Calculated properties

- bare a-InGaZnO4 surface, C atom (bonded to H, 2 C and Ru; one of 8 alike) of intact adsorbed Ru(EtCp)2, θ = 0.86 nm⁻²: HSE06 ΔSCF on r2SCAN+rVV10 geometries (remark: not checked against measurements; one small patch, and a learned potential made the glass; a bond of the surface opens) core-level C 1s binding-energy shift (relative to C bonded to H, 2 C and Ru in gaseous Ru(EtCp)2, a mean over 8 such atoms) 1.41 eV
- otherwise H-covered AlN(0001), reaction Al(CH3)3(g) + NH2* → NH(Al(CH3)2)* + CH4(g) (exchange with a surface group; the two bonds swap partners) at a surface Al atom, H on three top atoms in four, a neighbouring Al bears H, 1.00 nm² cell: rev-vdW-DF2//r2SCAN+rVV10 (remark: not checked against measurements; the surface rearranged as it relaxed) reactant adsorption energy (negative if bound) -1.61 eV
- Nb3Al (Pm-3n, No. 223), unsupported Ø 0.86 nm nanowire with [110] axial orientation, made, 24-atom Al6Nb18 repeat unit: PBEsol on rescaled r2SCAN geometries (remark: functionals differ widely on its moments) g(E_F), electronic density of states per atom at the Fermi level 1.05 states/(eV atom)
- non-crystalline In–Ga–Zn oxide with [In]:[Ga]:[Zn] = 4:1:1, O atom (bonded to 2 In and 1 Ga; 3.51 Å from the defect) at interstitial H (charge -1; as a hydroxyl; nearest metals Zn at 2.4 Å, In at 2.6 Å, In at 2.7 Å, In at 3.0 Å and In at 3.3 Å): HSE06 on r2SCAN geometries (remark: such values missed their lab check; a learned potential made the glass; metals trap two of the electrons, and in HSE06 such forms are almost never as stable as charge +1; includes a lasting rearrangement of the glass) NQCC C_Q for ¹⁷O 5.03 MHz
- A-type La2O3, Si_La–Al_La complex, charge -1, C1 symmetry, local vibrational mode: the 7th highest of 7, mainly a stretch of O-Si: r2SCAN (remark: its lab check passed, but had no case like this; the structure may be metastable in r2SCAN; may lie within the host's longitudinal optical band) Δω_harm (²⁸Si→³⁰Si at defect Si) -4.8 cm-1, ¹⁶O → ¹⁸O isotope shift of the harmonic frequency for an O atom 1.78 Å from the defect Si atom -11.8 cm-1
- amorphous In-Ga-O with In:Ga = 3:1, Ga atom (bonded to 4 O; to 5 O without the defect; 2.41 Å from the defect) at an O vacancy (charge +2; the missing O was bonded to 2 In and 2 Ga; nearest metals Ga at 2.3 Å, In at 2.3 Å, Ga at 2.4 Å, In at 2.6 Å and Ga at 3.4 Å): r2SCAN (remark: such values missed their lab check; a learned potential made the glass; includes a lasting rearrangement of the glass) quadrupole interaction constant C_Q of the ⁷¹Ga nucleus 17.1 MHz, asymmetry parameter η of the electric field gradient tensor 0.37
- AlSb (F-43m) with Mg replacing 3.12% of the Al atoms (5.4×10²⁰ cm⁻³), ordered neutral dopants, r2SCAN+rVV10 lattice parameters of the pristine host, spin-orbit coupling neglected: r2SCAN (remark: not checked against measurements) band velocity renormalization v/v_undoped at the Fermi surface (corrected for Brillouin-zone folding) 0.96, spectral weight of the unfolded band at the Fermi surface 91 %, fraction of the band's weight on magnesium at the Fermi surface 0.6 %, wavefunction weight of the undoped band on the replaced atom at k_F 0.4 %
- a regular Si-N bond near the interface of Si3N4 on the polar faces of Al0.25Ga0.75N, 1.1 Å into the amorphous Si3N4 from interface 2, the N face, (000-1), of Al0.25Ga0.75N against Si3N4, total charge 0, reaction: Si-N + H2O → Si-OH + H-N: r2SCAN (remark: one path at one site in one model; the bonds that change differ from those named; an end point may not be fully relaxed; may include a change elsewhere in the stack; more than one step, with one saddle converged; not checked against measurements) transition-state energy relative to the isolated neutral site and gas-phase H2O 1.79 eV
- substrate-free Hf0.5Zr0.5O2 film with a thickness of 8 cation layers, cut parallel to the (011) plane of the polar Pca21 crystal, polar axis along [001], Hf and Zr ordered in alternate layers, 1×2 supercell, OH⁻ and H⁺ adsorbed on the positive and negative faces respectively, 3 of each per 75 Å²: one-shot HSE06 on r2SCAN+rVV10 orbitals and geometries (remark: not checked against measurements; it may have no barrier to the lower form; sensitive to the arrangement of H; only metastable; the k-mesh can miss a band edge) bulk-referenced electron affinity (positive polarization face) 1.49 eV, depth of the bulk conduction band minimum below the vacuum level of the negative polar face 1.68 eV
- H2O adsorbed on the Al-terminated Ni2Al3(10-11) surface: detailed balance with unit sticking on rev-vdW-DF2 (remark: this method missed its lab check on binding energies) log10(k_d/s⁻¹) for desorption at 200 °C 7.9, log10(k_d/s⁻¹) for desorption at 300 °C 9.1, log10(k_d/s⁻¹) for desorption at 400 °C 9.9
- amorphous phase of Al3O3N, reaction Al-O + HBr → Al-Br + H-O of one molecule with one Al-O bond, for one 1.95 Å bond between the attacked Al (bound to 4 O, 1 N) and the leaving O (bound to 3 Al, at 109° and 138° to the bond), selected for a low-energy transition state: rev-vdW-DF2 on r2SCAN+rVV10 geometries (remark: the same calculation in r2SCAN+rVV10 missed its lab check on reaction energies; a learned potential made the glass; other bonds change too; the search is unsure in glasses with a metal; the molecule falls apart with no barrier) energy of the product minus that of the free molecule plus the empty glass 1.52 eV
- amorphous In-Ga-O with In:Ga = 2:1, O atom (bonded to 3 In and 1 Ga; 3.03 Å from the defect) at an O vacancy holding one H (charge +1; as H on metal; the missing O was bonded to 4 In; nearest metals In at 2.2 Å, In at 2.2 Å, In at 2.4 Å, In at 2.6 Å and In at 3.6 Å): r2SCAN (remark: not checked against measurements; a learned potential made the glass; without the cell's charged background, about 0.2 eV higher per unit of positive charge; with the core hole its sign may differ) initial-state oxygen 1s core-electron binding energy minus its mean value in the film without defects 0.15 eV, initial-state ΔBE(O 1s) vs. the same atom without the defect 0.18 eV
- Si–H bond of Si(GeH3)3–H, a SiGe cluster model, cleaved by OH⁻ with N(CH3)4⁺ in water, 3 extra explicit H2O, [preassociated etchant] = 1 M, associative mechanism: ωB97M-V/C-PCM//B3LYP-D4 (remark: this method missed its lab check) activation free energy at 25 °C (largest rise from the reactants or any earlier minimum) 85.5 kJ/mol, log10 of the reaction rate per bond in 1/s from the Eyring equation at 25 °C with the preassociated etchant complex at 1 M -2.2
- aqueous cleavage of the Ge-Si bond of Ge(OH)-Si at a corner of a ten-atom cage cut from silicon and capped with H, as on a (111) face, with Si elsewhere (a cluster model of SiGe) by HF, reactants plus 3 explicit H2O, etchant conc. 1 M, direct non-adduct route: ωB97M-V/SMD//B3LYP-D4 (remark: this method missed its lab check) E_elec(RC) rel. to isolated reactants -34.3 kJ/mol, relative electronic energy of the TS (Ge-F formation, Ge-Si cleavage, 4 H transfers) vs. separated reactants 108.6 kJ/mol, electronic energy of the post-reaction complex with respect to the separated reactants -41.7 kJ/mol
- substrate-free HfO2 film 6 cation layers thick, cut parallel to the (101) plane of the tetragonal P42/nmc crystal, indexed on a 3.6 × 3.6 × 5.2 Å cell, with 2 H2O taken up on each face, doped with 1 La for Hf and 1 interstitial H per 45 Å² cell, dopants in the outermost cation layer at the face with the lower vacuum level before doping: r2SCAN on r2SCAN+rVV10 geometries (remark: not checked against measurements; includes the doped film's leaving its phase) solution energy relative to hexagonal La2O3, H2O and monoclinic HfO2 -1.890 eV per La
- P on the Ti site at the (101) twin boundary in C54 TiSi2, one solute per 0.80 nm² of boundary, lattice parameters ordered a < b < c: RPBE (remark: not checked against measurements) Rice-Wang strengthening energy per solute atom (positive = strengthening, negative = embrittling), solute in its most stable site on either fracture surface -2.79 eV